DFT results

According to r²SCAN, Au4InSb (P2/c, monoclinic) has an Au–Au nearest-neighbor distance of 2.79 Å, a shortest Au–In distance of 2.79 Å and a shortest Au–Sb distance of 2.83 Å.

At the r2SCAN+U level, FeZr(PO4)3 (Pna21, orthorhombic) shows a shortest P–O distance of 1.52 Å, a shortest Fe–O distance of 1.94 Å and a shortest Zr–O distance of 2.03 Å.

According to r²SCAN, TaW2 (Fmmm, orthorhombic) has a W–W nearest-neighbor distance of 2.71 Å and a Ta–Ta nearest-neighbor distance of 2.79 Å.

At the r²SCAN level, Na2UB2O7 (C2/c, monoclinic) shows a shortest B–O distance of 1.35 Å, a shortest U–O distance of 1.84 Å and a shortest Na–O distance of 2.38 Å.

At the r2SCAN+U level, NaCaPuBr6 (P-31c, trigonal) shows a shortest Pu–Br distance of 2.89 Å, a shortest Ca–Br distance of 2.90 Å and a shortest Na–Br distance of 3.04 Å.

At the r²SCAN level, La3Pt4Au2 (C2/m, monoclinic) shows a Pt–Pt nearest-neighbor distance of 2.66 Å, a shortest Pt–Au distance of 2.70 Å and a shortest La–Pt distance of 3.09 Å.

At the r2SCAN+U level, CsV3O(PO4)(P2O7)2 (Cm, monoclinic) shows a shortest P–O distance of 1.51 Å, a shortest V–O distance of 1.79 Å and a shortest Cs–O distance of 3.09 Å.

According to r2SCAN+rVV10, BaLaO2I (P21/m, monoclinic) has a shortest La–O distance of 2.22 Å, a shortest Ba–O distance of 2.53 Å and a shortest La–I distance of 3.55 Å.

According to r²SCAN, RbCrOsO6 (P312, trigonal) has a shortest Os–O distance of 1.86 Å, a shortest Cr–O distance of 1.92 Å and a shortest Rb–O distance of 2.88 Å.

According to r2SCAN+U, Ba2SmCu3O6 (P4/mmm) has a shortest Cu–O distance of 1.81 Å, a shortest Sm–O distance of 2.45 Å and a shortest Ba–O distance of 2.79 Å.

At the r²SCAN level, PdAu4Zn5 (P4/mmm, tetragonal) shows a shortest Pd–Zn distance of 2.64 Å and a shortest Au–Zn distance of 2.73 Å.

At the r²SCAN level, RbNaHfF6 (P-31c, trigonal) shows a shortest Hf–F distance of 2.01 Å, a shortest Na–F distance of 2.29 Å and a shortest Rb–F distance of 2.84 Å.

At the r²SCAN level, Mg2SnS (R-3m, rhombohedral) shows a shortest Mg–S distance of 2.57 Å and a shortest Mg–Sn distance of 3.04 Å.

According to r²SCAN, K2Cu2PaS4 (C2/m) has a shortest Cu–S distance of 2.32 Å, a shortest Pa–S distance of 2.73 Å and a shortest K–S distance of 3.19 Å.

At the r²SCAN level, Sr2Ca3Pt4 (P21/c, monoclinic) shows a Pt–Pt nearest-neighbor distance of 2.71 Å, a shortest Ca–Pt distance of 2.92 Å and a shortest Sr–Pt distance of 3.17 Å.

According to r²SCAN, YCd3 (Cmcm) has a Cd–Cd nearest-neighbor distance of 2.99 Å and a shortest Y–Cd distance of 3.18 Å.

According to r²SCAN, HfTiZn2 (P4/mmm, tetragonal) has a shortest Ti–Zn distance of 2.71 Å and a shortest Hf–Zn distance of 2.84 Å.

At the r²SCAN level, Na3Sc(PO4)2 (C2/m, monoclinic) shows a shortest P–O distance of 1.51 Å, a shortest Sc–O distance of 2.07 Å and a shortest Na–O distance of 2.25 Å.

According to r²SCAN, VMoCo6 (P-6m2) has a Co–Co nearest-neighbor distance of 2.44 Å, a shortest V–Co distance of 2.50 Å and a shortest Mo–Co distance of 2.51 Å.

According to r2SCAN+rVV10, CsLiNpSe3 (Cmcm) has a shortest Li–Se distance of 2.52 Å, a shortest Np–Se distance of 2.84 Å and a shortest Cs–Se distance of 3.61 Å.

According to r²SCAN, Y9Mg3C2 (P-3m1, trigonal) has a shortest Y–C distance of 2.40 Å and a shortest Y–Mg distance of 3.53 Å.

According to r²SCAN, Cs3RbAg2F9 (P-3m1, trigonal) has a shortest Ag–F distance of 2.10 Å, a shortest Rb–F distance of 2.61 Å and a shortest Cs–F distance of 3.13 Å.

According to r²SCAN, Li4MgCd3 (P-4m2, tetragonal) has a shortest Li–Cd distance of 2.86 Å, a Li–Li nearest-neighbor distance of 2.86 Å and a shortest Mg–Cd distance of 2.91 Å.

At the r²SCAN level, Na7Al(CO3)2(HCO3)2F4 (P-1) shows a shortest H–O distance of 1.03 Å, a shortest C–O distance of 1.25 Å, a shortest Al–F distance of 1.81 Å, a shortest Na–F distance of 2.18 Å and a shortest Na–O distance of 2.29 Å.

At the r2SCAN+U level, BaSr2CrF8 (P-1, triclinic) shows a shortest Cr–F distance of 1.98 Å, a shortest Sr–F distance of 2.41 Å and a shortest Ba–F distance of 2.55 Å.

At the r2SCAN+rVV10 level, K5Ti2S6 (C2/c) shows a shortest Ti–S distance of 2.24 Å and a shortest K–S distance of 3.07 Å.

According to r2SCAN+rVV10, C14H18O4 (P21, monoclinic) has a shortest C–H distance of 1.08 Å, a shortest C–O distance of 1.21 Å and a C–C nearest-neighbor distance of 1.39 Å.

According to r2SCAN+rVV10, CeCu2Se3 (P21/m) has a shortest Cu–Se distance of 2.37 Å and a shortest Ce–Se distance of 2.77 Å.

At the r²SCAN level, Ba2Pd3P3 (Immm, orthorhombic) shows a P–P nearest-neighbor distance of 2.30 Å, a shortest Pd–P distance of 2.47 Å, a shortest Ba–Pd distance of 3.23 Å and a shortest Ba–P distance of 3.27 Å.

According to r2SCAN+rVV10, CsTmS2 (R-3m, rhombohedral) has a shortest Tm–S distance of 2.72 Å and a shortest Cs–S distance of 3.44 Å.

At the r2SCAN+rVV10 level, C11H14N2O3 (P1) shows a shortest H–N distance of 1.02 Å, a shortest C–H distance of 1.08 Å, a shortest C–O distance of 1.23 Å, a shortest C–N distance of 1.29 Å and a C–C nearest-neighbor distance of 1.38 Å.

According to r²SCAN, Cu6Zn (R-3, rhombohedral) has a Cu–Cu nearest-neighbor distance of 2.46 Å and a Zn–Zn nearest-neighbor distance of 2.49 Å.